Task: estimate the r2SCAN result for interstitial H in amorphous In-Hf oxide (In:Hf = 5:1) (mean over O sites bonded to 3 In) (remark: a learned potential made the glass; not checked against measurements).
Answer: energy relative to the mean O site, charge state +1 -0.30 eV

Task: estimate the r2SCAN result for H at an interstitial site in amorphous In-Sn-Zn oxide (In:Sn:Zn = 3:1:2 at. ratio) (mean over O sites bonded to 2 In + 2 Sn) (remark: a learned potential made the glass; not checked against measurements).
Answer: energy relative to the mean O site, charge state +1 0.36 eV

Q: What does r2SCAN give for H at an interstitial site in amorphous In-W oxide (In:W = 14:1 at. ratio) (mean over O sites bonded to 2 In) (remark: a learned potential made the glass; not checked against measurements)?
A: The energy relative to the mean O site, charge state +1 is 0.19 eV.

Q: What does r2SCAN give for H at an interstitial site in amorphous In-Hf-Zn oxide (In:Hf:Zn = 3:1:2 at. ratio) (mean over O sites bonded to 2 In + 1 Hf + 1 Zn) (remark: a learned potential made the glass; not checked against measurements)?
A: The energy relative to the mean O site, charge state +1 is 0.04 eV.